Zr₄TaN₄ (space group I4/m) by LDA → DOS within ~0.2 eV of EF 0.324 states/eV per atom
Hf (space group Pm-3n) by PBEsol → DOS within ~0.2 eV of EF 2.223 states/eV per atom